{"compound": "BaPbN2C2S2Cl2", "space_group": "Pm, No. 6", "method": "rev-vdW-DF2", "formation energy per atom [eV/atom]": -0.82}
{"compound": "Ga10AlInP10As2", "space_group": "P1, No. 1", "method": "DFT-PBEsol", "formation energy per atom [eV/atom]": -0.24}
{"compound": "ordered Mg0.5Hg0.5Se0.5Te0.5", "space_group": "R3m, No. 160", "method": "SevenNet-l3i5 (machine-learned potential)", "formation energy per atom [eV/atom]": -0.61}
{"compound": "ordered Si0.5Ge0.5", "space_group": "C2/m, No. 12", "method": "PET-OMat-S (machine-learned potential)", "formation energy per atom [eV/atom]": 0.02}